{"compound": "α-AlF3(11-20)", "system": "reaction Al* + 3 F* + 3 HNMe2(g) → Al vacancy + Al(NMe2)3(g) + 3 HF(g) at a top Al atom (originally bonded to 5 F), 1.39 nm² cell", "method": "RPBE//r²SCAN+rVV10", "remark": "r2SCAN+rVV10 missed its lab check on which materials etch", "overall reaction energy per removed atom [eV]": 5.63}
{"compound": "ScF₃ (bulk)", "space_group": "Pm-3m", "system": "etch reaction ScF3(s) + 3 H2O(g) → Sc(OH)3(g) + 3 HF(g)", "method": "HSE06-D3(BJ)//r²SCAN+rVV10", "remark": "only r2SCAN+rVV10 has a lab check's verdict", "overall reaction energy per removed atom [eV]": 5.51}
{"compound": "fluorinated bixbyite In₂O₃(111) with 3.4 F/nm²", "system": "reaction In* + 3 F* + 2 Si(CH3)3(OCH3)(g) → In vacancy + InF(OCH3)2(g) + 2 SiF(CH3)3(g) at a top In atom (originally bonded to 3 O and 3 F), surface area of 1.78 nm² per cell", "method": "HSE06-D3(BJ)//r²SCAN+rVV10", "remark": "r2SCAN+rVV10 missed its lab check on which materials etch", "overall reaction energy per removed atom [eV]": 5.75}
{"compound": "SrF₂ (bulk)", "space_group": "Fm-3m", "system": "etch reaction SrF2(s) + HBr(g) → SrFBr(g) + HF(g)", "method": "RPBE//r²SCAN+rVV10", "remark": "only r2SCAN+rVV10 has a lab check's verdict", "overall reaction energy per removed atom [eV]": 2.91}